HfMo$_2$O$_8$ [C2/m, No. 12] was studied in HSE, where its computed least direct gap equals 4.52 eV. Na$_2$O$_7$Si$_2$Zn$_2$ [Ama2, No. 40] was studied in r²SCAN, where its shear modulus equals 41 GPa and its Young's modulus equals 103 GPa. Sc$_8$Te [I4/mmm, No. 139] was studied in r2SCAN+rVV10, where its volume equals 23.8 Å³ per atom. Within r²SCAN, the (101) surface of SrNi2Si2N [I4/mmm] (remark: on (101), O next to Sr, H to Ni) is found to have a barrier to splitting adsorbed H2O in r2SCAN of 0.56 eV and a transition-state energy for splitting H2O in r2SCAN of -0.398 eV. The (331) surface of HoZr3Ir2 [Fd-3m] was studied in r²SCAN, where its surface energy equals 1.59 J/m². RbTlHfSe3 [P21/m] was studied in r2SCAN+rVV10, where its density equals 6.71 g/cm³, its energy above competing phases equals 0 meV/atom and its cohesive energy equals 4.29 eV/atom. Within r2SCAN+rVV10, Ga$_2$Mg$_2$S$_3$Te$_2$ [P$\bar{3}$m1, No. 164] is found to have a bulk modulus of 37 GPa. Within r²SCAN, the (001) surface of PPd$_5$Y [P4/mmm, No. 123] is found to have a work function of 5.25 eV. pyrochlore Ce$_2$Nd$_2$O$_7$ was studied in r2SCAN+rVV10, where its formation energy equals -3.66 eV per atom. The (100) surface of ullmannite-type NiSbSe was studied in RPBE, where its adsorption energy of H by RPBE equals 0.23 eV. Within r²SCAN, Al$_8$Fe$_4$Hf [I4/mmm, No. 139] is found to have a volume of 14.0 Å³ per atom. Within r²SCAN, IrMnNb [Imma, No. 74] is found to have a density of 12.44 g/cm³, an energy above competing phases of 39 meV/atom, a cohesive energy of 6.00 eV/atom and a states at Fermi level of 0.86 per eV per atom. Within r2SCAN+rVV10, the (001) surface of Sc5TlGa2 [I4/mcm] is found to have a work function of 4.31 eV. HfNi2B2 [I4/mmm] was studied in r²SCAN, where its density equals 10.46 g/cm³, its energy above competing phases equals 30 meV/atom, its cohesive energy equals 6.29 eV/atom and its states at Fermi level equals 0.50 per eV per atom. DyP$_2$Rh$_2$ [P4/nmm, No. 129] was studied in r²SCAN, where its formation energy equals -1.19 eV per atom. Within r²SCAN, AuLaO$_2$ [R$\bar{3}$m, No. 166] is found to have a bulk modulus of 106 GPa.